Task: estimate the harmonic transition-state theory on r2SCAN+rVV10//rev-vdW-DF2 result for MoBr* dissociation into Mo* and Br* on O-precovered, Si-terminated tetragonal MoSi2(112) (12.1 O/nm²) (lateral cell area: 1.24 nm²) (remark: the same calculation in rev-vdW-DF2 missed its lab check on clean surfaces' barriers; the surface itself rearranges; the layer rearranges into a higher form than its reference, and a lower one may exist; the layer has a lower arrangement that the search missed; may include a further rebuilding of the surface).
Answer: decadic logarithm of the forward rate coefficient in s⁻¹ at 200 °C 9.3, decadic logarithm of the forward rate coefficient in s⁻¹ at 300 °C 9.8 and decadic logarithm of the forward rate coefficient in s⁻¹ at 400 °C 10.2

Q: What does harmonic transition-state theory on r2SCAN+rVV10//rev-vdW-DF2 give for O loss from MoO(N(CH3)2)* on the Mo(111) facet giving Mo(N(CH3)2)* + O* (remark: the same calculation in rev-vdW-DF2 missed its lab check on barriers)?
A: The decadic logarithm of the forward rate coefficient in s⁻¹ at 200 °C is 2.4, the decadic logarithm of the forward rate coefficient in s⁻¹ at 300 °C is 4.3, the decadic logarithm of the forward rate coefficient in s⁻¹ at 400 °C is 5.6 and the log10(k_rev/s⁻¹) at 300 °C, per site at unit coverages is 6.8.

Task: estimate the harmonic transition-state theory on rev-vdW-DF2 result for the elementary step SiI2N(C(CH3)(NCH3))(CH3)* → SiIN(C(CH3)(NCH3))(CH3)* + I* on NiSi(111) with mixed Ni/Si termination (remark: this method missed its lab check on barriers).
Answer: decadic logarithm of the forward rate coefficient in s⁻¹ at 200 °C 11.2, decadic logarithm of the forward rate coefficient in s⁻¹ at 300 °C 11.4, decadic logarithm of the forward rate coefficient in s⁻¹ at 400 °C 11.6 and log10(k_rev/s⁻¹) at 300 °C, per site at unit coverages 7.2

Q: What does harmonic transition-state theory on RPBE//rev-vdW-DF2 give for the dissociation of adsorbed RuF4 into adsorbed RuF3 and F on the I-covered, Al-terminated RuAl(100) surface (4.7 I nm⁻²) (lateral cell area: 1.07 nm²) (remark: the layer rearranges into a higher form than its reference, and a lower one may exist)?
A: The decadic logarithm of the forward rate coefficient in s⁻¹ at 200 °C is 5.0, the decadic logarithm of the forward rate coefficient in s⁻¹ at 300 °C is 6.5, the decadic logarithm of the forward rate coefficient in s⁻¹ at 400 °C is 7.5 and the log10(k_rev/s⁻¹) at 300 °C, per site at unit coverages is -3.2.

Task: estimate the harmonic transition-state theory on r2SCAN+rVV10//rev-vdW-DF2 result for the step in which adsorbed CHCHCHCHCH and adsorbed O react to give adsorbed CHCHCHCCH and adsorbed OH on Cu(111) (remark: the same calculation in rev-vdW-DF2 missed its lab check on barriers).
Answer: log10 of the forward rate constant in site⁻¹ s⁻¹ at 200 °C and unit coverages -0.4, log10 of the forward rate constant in site⁻¹ s⁻¹ at 300 °C and unit coverages 2.0, log10 of the forward rate constant in site⁻¹ s⁻¹ at 400 °C and unit coverages 3.8 and log10(k_rev/s⁻¹) at 300 °C, per site at unit coverages 0.1

Task: estimate the harmonic transition-state theory on RPBE//rev-vdW-DF2 result for the reaction Mo((CH3)3CN)2N* → Mo((CH3)3CN)2* + N* on Mo/N-terminated β-Mo2N(001) (remark: the program warned about an electronic state).
Answer: decadic logarithm of the forward rate coefficient in s⁻¹ at 200 °C 8.5, decadic logarithm of the forward rate coefficient in s⁻¹ at 300 °C 9.4, decadic logarithm of the forward rate coefficient in s⁻¹ at 400 °C 10.0 and log10(k_rev/s⁻¹) at 300 °C, per site at unit coverages 3.5

Q: What does harmonic transition-state theory on r2SCAN+rVV10//rev-vdW-DF2 give for the reaction Ru(chd)(CO)3* → Ru(chd)(CO)2* + CO* on Ru(0001) precovered with 3.8 NH per nm² (1.59 nm² cell, chd: 1,3-cyclohexadiene) (remark: the same calculation in rev-vdW-DF2 missed its lab check on clean surfaces' barriers; may be too fast, as any rise to the separated fragments isn't counted)?
A: The decadic logarithm of the forward rate coefficient in s⁻¹ at 200 °C is 12.2, the decadic logarithm of the forward rate coefficient in s⁻¹ at 300 °C is 12.4, the decadic logarithm of the forward rate coefficient in s⁻¹ at 400 °C is 12.5 and the log10 of the reactive sticking coefficient at 300 °C, neglecting site blocking by the layer is 0.0.

Q: What does harmonic transition-state theory on r2SCAN+rVV10//rev-vdW-DF2 give for the elementary step CCH2OH* + * → CCHOH* + H* on Ir(111) (remark: the same calculation in rev-vdW-DF2 missed its lab check on barriers)?
A: The decadic logarithm of the forward rate coefficient in s⁻¹ at 200 °C is 8.8, the decadic logarithm of the forward rate coefficient in s⁻¹ at 300 °C is 9.4, the decadic logarithm of the forward rate coefficient in s⁻¹ at 400 °C is 9.8 and the log10(k_rev/s⁻¹) at 300 °C, per site at unit coverages is 5.7.